Formula & Space group & System & Method & Remark & Result \\
\hline
Ti2IrRhNi2Al2 & P-4m2 & neutral Ti-on-Al antisite, 32-atom cell & hybrid DFT (HSE06) & - & electronic DOS in a window of about ±0.4 eV centered on the Fermi energy 0.549 states/eV per atom \\
trigonal Sc$_3$URe$_8$ & P3m1, No. 156 & - & DFT (LDA) & - & electronic DOS in a window of about ±0.4 eV centered on the Fermi energy 1.157 states/eV per atom; spin polarisation near the Fermi level 6.88 %; maximum spin magnetic moment on a single atom 0.521 Bohr magnetons \\
beta1-Ni$_3$Si & - & - & OFR2 & - & electronic DOS in a window of about ±0.4 eV centered on the Fermi energy 0.633 states/eV per atom \\
tetragonal MgY$_2$Pd$_3$Al$_4$ & P-4m2, No. 115 & neutral Pd-site vacancy (8-fold site), 40-atom host supercell & DFT (r2SCAN) & - & electronic DOS in a window of about ±0.4 eV centered on the Fermi energy 0.547 states/eV per atom \\
orthorhombic BaPd$_2$Ga & Pmmn, No. 59 & - & DFT (PBEsol) & - & electronic DOS in a window of about ±0.4 eV centered on the Fermi energy 0.381 states/eV per atom \\
Hf6CN2 & P-31m & neutral C interstitial, 27-atom cell & MVS & - & electronic DOS in a window of about ±0.4 eV centered on the Fermi energy 0.453 states/eV per atom \\
rhombohedral SrRhZnIn & R3m, No. 160 & - & DFT (r2SCAN) & doubtful: the average over energy may be far from the value at the Fermi level itself, and can even change the other way & electronic DOS in a window of about ±0.4 eV centered on the Fermi energy 0.516 states/eV per atom \\
cubic perovskite SrFeO$_3$ & - & neutral Fe-on-Sr antisite defect, 35-atom host supercell & r²SCAN+rVV10 & - & electronic DOS in a window of about ±0.4 eV centered on the Fermi energy 0.227 states/eV per atom; spin polarisation near the Fermi level -15.02 %; total spin moment per cell 32.76 Bohr magnetons; maximum spin magnetic moment on a single atom 3.863 Bohr magnetons \\
rhombohedral Y$_8$Bi$_3$SbTe$_4$ & R-3m, No. 166 & neutral B interstitial, 32-atom host supercell & DFT (r2SCAN) & - & electronic DOS in a window of about ±0.4 eV centered on the Fermi energy 0.385 states/eV per atom \\
rhombohedral Y$_5$CN$_4$ & R-3m, No. 166 & - & DFT (LDA) & - & electronic DOS in a window of about ±0.4 eV centered on the Fermi energy 0.256 states/eV per atom \\
tetragonal La$_3$Zn$_2$ & I4/mmm, No. 139 & Hf dopant on a La site (13-fold site), sublattice concentration 1/15 & optB88-vdW & - & electronic DOS in a window of about ±0.4 eV centered on the Fermi energy 0.930 states/eV per atom \\
trigonal Ta$_3$W$_2$Mo$_4$ & P-3m1, No. 164 & - & hybrid DFT (HSE06) & - & electronic DOS in a window of about ±0.4 eV centered on the Fermi energy 0.416 states/eV per atom \\
hexagonal Ta$_4$B$_3$Sn & P6$_3$/mmc, No. 194 & neutral Sn-on-Ta antisite defect (6-fold site), 48-atom host supercell & r²SCAN+SOC & - & electronic DOS in a window of about ±0.4 eV centered on the Fermi energy 0.253 states/eV per atom \\
monoclinic Ge$_4$Si$_{11}$C & Cm, No. 8 & neutral H interstitial, 32-atom host supercell & hybrid DFT (HSE06) & - & electronic DOS in a window of about ±0.4 eV centered on the Fermi energy 0.066 states/eV per atom \\
trigonal Ti$_3$Ta$_4$VC$_4$ & P3m1, No. 156 & - & DFT (PBEsol) & - & electronic DOS in a window of about ±0.4 eV centered on the Fermi energy 0.660 states/eV per atom \\
rhombohedral MoCo$_5$ & R-3c, No. 167 & neutral Mo-site vacancy, 36-atom host supercell & DFT (PBEsol) & - & electronic DOS in a window of about ±0.4 eV centered on the Fermi energy 1.291 states/eV per atom; spin polarisation near the Fermi level -29.86 %; total spin moment per cell 33.08 Bohr magnetons; maximum spin magnetic moment on a single atom 1.468 Bohr magnetons \\
FeCoPtNi5 & P4/mmm & neutral Fe vacancy, 32-atom cell & DFT (PBEsol) & - & electronic DOS in a window of about ±0.4 eV centered on the Fermi energy 1.229 states/eV per atom; spin polarisation near the Fermi level -55.32 %; total spin moment per cell 29.48 Bohr magnetons; maximum spin magnetic moment on a single atom 2.819 Bohr magnetons \\
tetragonal Ti$_4$NbVSi$_4$ & P4/m, No. 83 & - & DFT (r2SCAN) & - & electronic DOS in a window of about ±0.4 eV centered on the Fermi energy 0.529 states/eV per atom; mixing energy relative to Ti$_2$NbSi$_2$ and Ti$_2$VSi$_2$ in the P4/mbm structure 7.397 meV per atom \\
monoclinic Ta$_2$PdSe$_6$ & C2/m, No. 12 & Bi dopant on a Se site (site 2 of 3), sublattice concentration 1/18 & r²SCAN+rVV10 & - & electronic DOS in a window of about ±0.4 eV centered on the Fermi energy 0.267 states/eV per atom \\
hexagonal Ta$_4$VN$_5$ & P-6m2, No. 187 & Bi dopant on a vanadium site, sublattice concentration 1/4 & DFT (r2SCAN) & - & electronic DOS in a window of about ±0.4 eV centered on the Fermi energy 0.183 states/eV per atom \\
TiO & P-62m & Fe substituting for Ti (6-fold site), 1 in 18 & DFT (PBEsol) & doubtful: the average over energy may be far from the value at the Fermi level itself, and can even change the other way & electronic DOS in a window of about ±0.4 eV centered on the Fermi energy 0.212 states/eV per atom \\
full-Heusler Co$_2$FeSi & - & Ni dopant on a Si site, sublattice concentration 1/8 & DFT (r2SCAN) & - & electronic DOS in a window of about ±0.4 eV centered on the Fermi energy 0.336 states/eV per atom; spin polarisation near the Fermi level -1.99 %; total spin moment per cell 46 Bohr magnetons; maximum spin magnetic moment on a single atom 3.053 Bohr magnetons \\
tetragonal HfTaN & P4/nmm, No. 129 & - & r²SCAN-L & - & electronic DOS in a window of about ±0.4 eV centered on the Fermi energy 0.439 states/eV per atom \\
tetragonal Ti$_2$NbC$_2$N & I4mm, No. 107 & neutral Ti-site vacancy (next to 2 C and 4 N), 30-atom host supercell & hybrid DFT (HSE06) & - & electronic DOS in a window of about ±0.4 eV centered on the Fermi energy 0.213 states/eV per atom \\